First-principles data

When thermal atomic layer deposition of ruthenium on Ru(0001) from alternating pulses of RuCl4 and AlH3(N(CH3)3) (doses: 10 Pa for 2 s then 100 Pa for 10 s, with 5 s purges) is calculated with a mean-field microkinetic model on rev-vdW-DF2 (worse than guessing on published processes) (remark: this model missed its lab check; saturation is unsure, as dense layers rebuild the surface; by-products leave only because the model's crowding weakens their binding; the cycles deposit an excess of the co-reactant's metal, off the film's composition, with solid C favoured; the co-reactant alone keeps depositing its own metal), the net GPC (Ru, 300 °C) is 20 atoms/nm².